Simulation summary

Within r²SCAN, Al4GaPt in I4_1/amd is found to have a platinum electric field gradient (V_zz) of -2.74 ×10²¹ V/m² and an asymmetry parameter η of the Pt EFG tensor of 0.00.
Within r2SCAN+rVV10, NpHgCs2Cl6 in Pmmn is found to have a mercury electric field gradient (V_zz) of 3.91 ×10²¹ V/m² and an asymmetry parameter η of the Hg EFG tensor of 0.90.